{"formula": "rhombohedral TiTaGe2", "sg": "R-3m", "xc": "GGA-PBEsol", "ΔHf [eV/atom]": -0.27}
{"formula": "hexagonal CsHgBr3", "sg": "P6_3/mmc", "xc": "PET-OMat-S+D3(BJ) (machine-learned potential)", "ΔHf [eV/atom]": -1.26}
{"formula": "orthorhombic Al3PAsBi", "sg": "Imm2", "xc": "TPSS", "remark": "doubtful: it includes the strain energy of another functional's geometry", "ΔHf [eV/atom]": -0.25}
{"formula": "rhombohedral Pd2Co3", "sg": "R-3m", "xc": "MACE-MPA-0 (machine-learned potential)", "ΔHf [eV/atom]": 0.09}
{"formula": "trigonal MoVSeTe3", "sg": "P3m1", "xc": "GGA-PBE", "remark": "doubtful: it includes the strain energy of another functional's geometry", "ΔHf [eV/atom]": -0.34}
{"formula": "rhombohedral CdZn4SeTe4", "sg": "R-3m", "xc": "GGA-PBEsol", "ΔHf [eV/atom]": -0.21}
{"formula": "InGaSbAs", "sg": "R3m", "xc": "GGA-PBEsol", "ΔHf [eV/atom]": -0.16}
{"formula": "rhombohedral InScN2", "sg": "R3m", "xc": "PET-OMat-S (machine-learned potential)", "ΔHf [eV/atom]": -0.81}
{"formula": "tetragonal FePt2Ni", "sg": "P4/mmm", "xc": "GGA-PBE", "remark": "doubtful: it includes the strain energy of another functional's geometry", "ΔHf [eV/atom]": -0.18}
{"formula": "C15 HfV2", "xc": "r2SCAN+SOC", "ΔHf [eV/atom]": 0.05}
{"formula": "orthorhombic Ti8Co7Al15", "sg": "Imm2", "xc": "GGA-PBE", "ΔHf [eV/atom]": -0.55}
{"formula": "orthorhombic Sn2TaGeO8", "sg": "Pmm2", "xc": "GGA-PBEsol", "ΔHf [eV/atom]": -1.86}
{"formula": "Cd4Sn2S4TeSe", "sg": "Amm2", "xc": "GGA-PBE", "ΔHf [eV/atom]": -0.42}
{"formula": "monoclinic Hf2P3I3", "sg": "Pm", "xc": "RPBE", "remark": "doubtful: it includes the strain energy of another functional's geometry", "ΔHf [eV/atom]": -0.35}
{"formula": "tetragonal Hf4RuN5", "sg": "I4/mmm", "xc": "LAK", "remark": "doubtful: it includes the strain energy of another functional's geometry", "ΔHf [eV/atom]": -1.46}
{"formula": "WS2", "case": "atomically thin sheet", "xc": "PET-OMAD-S (machine-learned potential)", "ΔHf [eV/atom]": -0.72}
{"formula": "YInN2", "sg": "P3m1", "xc": "GGA-PBEsol", "ΔHf [eV/atom]": -0.84}
{"formula": "orthorhombic Pd5NiGeSi2", "sg": "Amm2", "xc": "PET-OMat-S (machine-learned potential)", "ΔHf [eV/atom]": -0.59}
{"formula": "trigonal In2AlP2As", "sg": "P3m1", "xc": "GGA-PBE", "ΔHf [eV/atom]": -0.32}
{"formula": "trigonal ZrSn3O8", "sg": "P3m1", "xc": "GGA-PBE", "ΔHf [eV/atom]": -1.72}
{"formula": "BaC2", "sg": "R-3m", "xc": "PET-OMAD-S (machine-learned potential)", "ΔHf [eV/atom]": 0.20, "observed": "BaC2 (I4/mmm): formation enthalpy = -18 kcal/mol (298 K)"}
{"formula": "W5S6Se4", "sg": "Cm", "xc": "r2SCAN+D3(BJ)", "ΔHf [eV/atom]": -0.83}
{"formula": "hexagonal TiAs", "sg": "P6_3/mmc", "xc": "DFT-LDA", "ΔHf [eV/atom]": -1.05}
{"formula": "monoclinic AlB3N2As2", "sg": "Cm", "xc": "PET-MAD-S 1.6 (machine-learned potential)", "ΔHf [eV/atom]": -0.22}